Simulation summary

According to revPBE, ordered LiTa0.5Nb0.5O3 in R3 (remark: doubtful) has an average electron effective mass of 1.32 m0.

At the DFT-PBEsol level, As1 Br1 Ca1 Cd1(11-20) in P-6m2 (d_slab = 7.2 Å) shows a surface energy per unit area of 0.1 J m⁻².

According to DFT-PBEsol, Au1 In2 Ni2(11-20) in P3m1 (d_slab = 4.3 Å) has a surface energy per unit area of 1.1 J m⁻².

According to PW91, a neutral Ru interstitial in RuBr3 in P63/mcm (under +1.2% of biaxial strain in the (0001) plane, 24-atom cell) (remark: doubtful) has a density of states within about 0.4 eV of the Fermi energy of 0.421 states/eV per atom.